With HSE06, we obtain for LiAgGa₂Te₄ in No. 82 a calculated lowest direct bandgap of 1.91 eV, a calculated band-gap energy (incl. SOC) of 1.66 eV, a mass per unit volume of 5.23 g/cm³ and an energy relative to competing phases of -1 meV per atom.
Calculations on CsBiGeS₄ in No. 14 with HSE06 yield a calculated lowest direct bandgap of 2.76 eV.